AuNi$_2$InSn$_4$ in P-3m1, No. 164, under biaxial strain of -0.5% in the (11-20) plane | PET-MAD-S 1.6 (machine-learned potential) | average volume per atom 20.5 Å³/atom